| Compound | Method | Remark | Result |
|---|---|---|---|
| Fm-3m ThN(100) on C2/m Lu2Si2O7(110) | r²SCAN+rVV10 | this method failed a lab check: work of separation | ideal work of separation (W_sep) 1.07 J m-2 |
| Bi(01-12) (R-3m)/RbI(100) (Fm-3m) junction | r²SCAN+rVV10 | this method failed a lab check: work of separation | ideal work of separation (W_sep) 0.248 J m-2 |
| Pnma SrNbO3(010) on P63/mmc Cr2AlC(0001) | r²SCAN+rVV10 | - | ideal work of separation (W_sep) 3.34 J m-2; shortest nearest-neighbour distance across the interface 1.98 Å; ΔΦ (SrNbO3 relative to Cr2AlC) -2.50 eV |
| Pt(111) (Fm-3m)/WSe2(0001) (P6_3/mmc) junction | r²SCAN+rVV10 | this method failed a lab check: work of separation | ideal work of separation (W_sep) 1.04 J m-2 |
| NiTe2(0001) (P-3m1)/ZnCN2(110) (I-42d) junction | r²SCAN+rVV10 | this method failed a lab check: work of separation | ideal work of separation (W_sep) 0.365 J m-2 |
| LaRu2(110) (Fd-3m)/Fe3Si(110) (Fm-3m) junction | r²SCAN+rVV10 | - | ideal work of separation (W_sep) 3.85 J m-2; shortest nearest-neighbour distance across the interface 2.40 Å; ΔΦ (LaRu2 relative to Fe3Si) -1.24 eV |
| P-3m1 SnSe2(0001) on Fd-3m Ge(111) | r²SCAN+rVV10 | - | ideal work of separation (W_sep) 1.25 J m-2; shortest nearest-neighbour distance across the interface 2.38 Å; dipole potential step across the interface 1.11 eV |
| CdGeAs2(110) (I-42d)/CaMg2N2(10-11) (P-3m1) junction | r²SCAN+rVV10 | - | ideal work of separation (W_sep) 0.824 J m-2; shortest nearest-neighbour distance across the interface 2.00 Å; dipole potential step across the interface 2.05 eV |
| AlF3(10-14) (R-3c)/BeTe(110) (F-43m) junction | r²SCAN+rVV10 | - | ideal work of separation (W_sep) 0.734 J m-2; shortest nearest-neighbour distance across the interface 1.57 Å; dipole potential step across the interface 1.31 eV |
| V2AlC(0001) (P6_3/mmc)/GeSe(100) (Pnma) junction | r²SCAN+rVV10 | this method failed a lab check: work of separation | ideal work of separation (W_sep) 2.90 J m-2 |
| P63/m Ba4Ta2O9(0001) on P21/c SrBiO3(011) | r²SCAN+rVV10 | - | ideal work of separation (W_sep) 1.59 J m-2; shortest nearest-neighbour distance across the interface 2.43 Å; dipole potential step across the interface -1.66 eV |
| I4/mmm NbPd3(001) on Fm-3m Cu(100) | r²SCAN+rVV10 | - | ideal work of separation (W_sep) 3.83 J m-2; shortest nearest-neighbour distance across the interface 2.48 Å; ΔΦ (NbPd3 relative to Cu) 0.145 eV |
| GeTe(11-20) (R3m)/RuSb2(010) (Pnnm) junction | r²SCAN+rVV10 | - | ideal work of separation (W_sep) 1.02 J m-2; shortest nearest-neighbour distance across the interface 2.68 Å; dipole potential step across the interface -0.240 eV |
| P6/mmm YSi2(10-10) on F-43m GaP(110) | r²SCAN+rVV10 | this method failed a lab check: work of separation | ideal work of separation (W_sep) 0.832 J m-2 |
| Pt(110) (Fm-3m)/TaSe3(001) (P2_1/m) junction, lattice match 2 | r²SCAN+rVV10 | - | ideal work of separation (W_sep) 1.95 J m-2; shortest nearest-neighbour distance across the interface 2.33 Å; ΔΦ (Pt relative to TaSe3) -0.146 eV |
| Au(111) (Fm-3m)/SmSI(0001) (R-3m) junction | r²SCAN+rVV10 | this method failed a lab check: work of separation | ideal work of separation (W_sep) 0.392 J m-2 |